compound, space group, system, functional, remark, average electron effective mass [m_e]
ordered In0.5Al0.5BN2, "P3m1, #156", -, DFT-PBE, -, 0.36
ordered Sc0.5In0.5N, "C2/m, #12", "+1% biaxial strain parallel to (001), zero out-of-plane strain", DFT (LDA), -, 0.44
In2GaYN4, "Pm, #6", under uniaxial strain of -1% in the [001] direction, TASK, -, 0.17
Cd2GeSiO6, R3, -, DFT (LDA), -, 0.25
Cu2InAlO4, C2/m, "+1% biaxial strain in the (001) plane, other dimensions held", DFT-r2SCAN, -, 0.52
ordered Ga0.8Al0.2P0.2As0.8, "Cm, #8", biaxially strained by +1.5% in the (001) plane, DFT-PBEsol, -, 0.05
ordered Ge0.3125Si0.6875, "Pm, #6", biaxially strained by +0.5% in the (001) plane, GFN1-xTB (tight binding), doubtful, 0.47
MgO, P63mc, -, LAK, -, 0.36